First-principles data

formula & space group & method & reflectance at 450 nm [%] & reflectance at 550 nm [%] & reflectance at 633 nm [%] & reflectance at 650 nm [%] \\
\hline
Ta$_4$VRu$_5$ & P4/mmm & r2SCAN & 58 & 55 & 53 & 53 \\
Sr$_2$Ca$_4$Bi$_3$F$_2$ & I4/mmm & r2SCAN+rVV10 & 36 & 32 & 25 & 24 \\
SrAg$_3$In$_9$ & C2/m & r2SCAN & 80 & 80 & 79 & 79 \\
Zr$_3$Cu$_3$Zn$_8$ & Immm & r2SCAN & 47 & 50 & 54 & 55 \\
PdAu$_3$In & Cmcm & r2SCAN & 51 & 54 & 69 & 72 \\
MgPt$_4$Cu$_3$ & Pmma & r2SCAN & 57 & 59 & 62 & 63 \\
LaMg$_9$Al$_2$ & I4$_1$/amd & r2SCAN & 73 & 75 & 74 & 74 \\
Ag$_2$InGa$_2$ & P6$_3$/mmc & r2SCAN & 83 & 82 & 78 & 78 \\
TiTaMn2 & Fm-3m & r2SCAN & 59 & 55 & 52 & 52 \\
Bi2Nb3S6 & P63/mcm & r2SCAN & 39 & 34 & 38 & 38 \\
Lu$_2$Ir$_2$O$_7$ & Fd$\bar{3}$m & r2SCAN & 18 & 15 & 12 & 11 \\
CuCr$_2$PuO$_8$ & Cmmm & r2SCAN+U & 26 & 27 & 24 & 24 \\
Dy$_2$Al$_3$Si$_2$ & C2/m & r2SCAN & 58 & 57 & 56 & 56 \\
SrPtZn2Ga & Imm2 & r2SCAN & 56 & 61 & 65 & 66 \\
Y$_6$P$_3$Se$_2$S & C2/m & r2SCAN & 23 & 14 & 6 & 7 \\
SrCuSn$_2$Se$_4$ & Cmcm & r2SCAN+rVV10 & 44 & 38 & 32 & 31 \\
Sr$_4$Au$_3$Bi & I4/mmm & r2SCAN & 47 & 58 & 60 & 59 \\
Pd$_5$Sb & C2/m & r2SCAN & 58 & 62 & 65 & 65 \\
BaCu$_2$Sb$_2$ & P4/nmm & r2SCAN & 48 & 39 & 34 & 33 \\
SrMnRuGe$_2$ & I$\bar{4}$m2 & r2SCAN & 45 & 46 & 46 & 45 \\
CaPt$_3$P & P4/nmm & r2SCAN & 55 & 55 & 58 & 58 \\
V$_3$As$_2$ & P4/m & r2SCAN & 46 & 47 & 49 & 49 \\
V5B2P & I4/mcm & r2SCAN & 51 & 54 & 54 & 54 \\
La$_4$PTe$_3$ & R$\bar{3}$m & r2SCAN+rVV10 & 23 & 17 & 13 & 13 \\
NbNi$_5$Zn$_4$ & P4/mmm & r2SCAN & 48 & 58 & 63 & 64 \\
LaMg$_4$ & I4/m & r2SCAN & 66 & 73 & 70 & 69 \\
NbPt$_2$Be & P4/mmm & r2SCAN & 49 & 61 & 60 & 59 \\
CaPd$_4$Ag$_2$ & I4/mmm & r2SCAN & 44 & 48 & 50 & 50 \\
Ti$_2$V$_2$C$_3$ & C2/m & r2SCAN & 48 & 48 & 50 & 51 \\
LaRhHg & Cmcm & r2SCAN & 48 & 52 & 56 & 56 \\
Rh2ZnAl & Pmma & r2SCAN & 50 & 50 & 51 & 52 \\
Sc$_3$Au$_4$Ga$_2$ & C2/m & r2SCAN & 45 & 48 & 49 & 50 \\